Calculated properties

crystal & symmetry & functional & remark & top optical phonon [cm-1] \\
\hline
Pb2RuNbO6 & P4/mmm & MACE-MPA-0 (machine-learned potential) & without LO-TO splitting & 619 \\